Formula; Symmetry; System; Theory; Remark; Result
monoclinic Al3InSb2As2; Cm; -0.8% (010) biaxial strain; r2SCANh; -; calculated band gap 0.87 eV
rhombohedral ZnSiN2; R3m; -; PET-MAD-S 1.6 (machine-learned potential); without LO-TO splitting; ω_max(Γ) 1013 cm-1
monoclinic InBY4Sb6; Cm; -; GGA-PBEsol; without LO-TO splitting; ω_max(Γ) 437 cm-1
tetragonal Al2In2Sb3As; P-4m2; -; SevenNet-l3i5 (machine-learned potential); -; "elastic tensor component C44 20.00 GPa; Poisson's ratio (Voigt–Reuss–Hill average) 0.333; calculated Vickers hardness (empirical relation) 2.543 GPa; v_L (polycrystal) 3.766 km/s; v_t (polycrystal) 1.884 km/s; Debye temperature Θ_D from the average sound velocity 198.9 K"
rhombohedral BeCs4Sb2; R-3m; -; PET-OMat-S+D3(BJ) (machine-learned potential); -; "shear modulus (VRH average) 5.16 GPa; VRH Young's modulus 13.44 GPa; elastic tensor component C11 19.14 GPa; elastic tensor component C12 8.84 GPa; elastic tensor component C13 4.78 GPa; elastic tensor component C33 27.68 GPa"
triclinic Cd5PbTe3S3; P1; -; PBEsol+D3(BJ); -; formation enthalpy -0.40 eV/atom
Tl2SBr6; Fm-3m; -; PET-OMAD-S (machine-learned potential); -; bulk elastic modulus 21 GPa
cubic Co2MnGe; Fm-3m; +1.6% strain along the [111] axis, no transverse cell relaxation; HSE; -; softest optical mode frequency at q = 0 (negative if unstable) 194.7 cm-1
monoclinic Li4RbCsBr6; C2/m; -; PET-MAD-S 1.6 (machine-learned potential); -; "shear modulus (VRH average) 8.84 GPa; VRH Young's modulus 23.20 GPa; Poisson's ratio (Voigt–Reuss–Hill average) 0.312; v_L (polycrystal) 3.029 km/s; v_t (polycrystal) 1.583 km/s; Debye temperature Θ_D from the average sound velocity 172.7 K"
tetragonal Pd4RuCo3Si4; I-42m; -; GGA-PBEsol; -; magnetic moment per atom 0.11 μB/atom
rhombohedral Si4As7N; R3; -; HSEsol; -; electronic density of states near the Fermi level (within about 0.4 eV) 0.118 states/eV per atom
orthorhombic CuC2As3; Cmcm; -; rVV10; without LO-TO splitting; ω_max(Γ) 900 cm-1
tetragonal PtLaMgGe2; I-4m2; -; PBEsol+SOC; -; calculated band gap 0.00 eV
triclinic SnAu4Ge3As4; P1; -; HSE; -; m_e* 0.13 mₑ
rhombohedral La2TeH4; R-3m; -; GGA-PBEsol; without LO-TO splitting; ω_max(Γ) 1035 cm-1
NbMo3Se8; P-6m2; -; GFN1-xTB (tight binding); doubtful: it relaxed to a cell whose proportions differ from the given one's by over 8%; electronic density of states near the Fermi level (within about 0.4 eV) 0.299 states/eV per atom
Ga7PSb6; I-4m2; -; PET-OMAD-S (machine-learned potential); -; atomic volume 27.2 Å³ per atom
cubic Fe3V; Pm-3m; +0.5% strain applied along the [111] axis; r²SCAN; doubtful; atomic volume 11.9 Å³ per atom
hexagonal Ru2Si; P-62m; -; r²SCAN; -; atomic volume 13.4 Å³ per atom
HfGeS2; R-3m; -; PET-OMat-S (machine-learned potential); -; atomic volume 22.5 Å³ per atom
trigonal Cu8Ni3Co; P-3m1; -; PET-OMat-S (machine-learned potential); -; Debye temperature Θ_D from the average sound velocity 399.2 K
tetragonal Ga2CdZr; P4/mmm; -; HSE; without LO-TO splitting; ω_max(Γ) 214 cm-1
rhombohedral ZnPdSr2; R3m; -; GGA-PBEsol; -; formation enthalpy -0.44 eV/atom
NaAgCdGeSe4; I-4; -; r²SCAN; -; m_e* 0.16 mₑ